Simulation summary

Co2PdPt6 (space group C2/m, #12) was studied in DFT-r2SCAN, where its field gradient's asymmetry (Co) equals 0.37.

Within r2SCAN+rVV10, HgBeTe2 (space group P-4m2, #115) is found to have a field gradient's asymmetry (Te) of 0.54.